HSE06 ΔSCF on r²SCAN geometries predicts that an O atom (neighbours Ga at 1.81 Å (which has 4 O), Ga at 1.82 Å (4 O), Zn at 2.00 Å (4 O); 2.37 Å from the defect) at an O vacancy (charge +2; the missing O was bonded to 1 In, 1 Ga and 1 Zn; nearest metals Zn at 2.0 Å, In at 2.3 Å, Ga at 2.5 Å, Zn at 3.1 Å and In at 3.3 Å) in amorphous InGaZnO4 (cooled at 270 K/ps) (remark: not checked against measurements; a learned potential made the glass; without the cell's charged background, about 0.2 eV higher per unit of positive charge) has an O 1s core-level shift (CLS) from the mean O binding energy in the pristine film of 1.05 eV.
HSE06 ΔSCF on r²SCAN+rVV10 geometries predicts that an O atom (in C4H11O2Si; bonded to H and Si; accepting an H bond from O, donating an H bond to O) of the adsorbed product of the step O-Si(nPr)(OMe)2* + H2O → O-Si(nPr)(OH)(OMe)* + MeOH (earlier: Si(nPr)(OMe)3 binds at O-H and loses OMe as MeOH) on amorphous SiO2 surface at a coverage of 4.1 OH per nm² (adsorbed at an areal density of 0.69/nm²) (remark: not checked against measurements; one small patch, and a learned potential made the glass; the surface is metastable, as it has a lower form; the product may have lower forms) has an O 1s XPS peak shift in binding energy, referenced to O with 2 bonded H neighbours in H2O vapour of -1.84 eV.